Simulation summary

Crystal; Method; Remark; log10 k_des (s⁻¹) at 200 °C; log10 k_des (s⁻¹) at 300 °C; log10 k_des (s⁻¹) at 400 °C
Al(C2H5)2Cp adsorbed on Al-terminated Al3Ta(110); detailed balance with unit sticking on optB88-vdW//rev-vdW-DF2; "the same calculation in rev-vdW-DF2 missed its lab check on binding energies; some starts fell apart, so it may be short-lived"; 7.9; 9.6; 10.8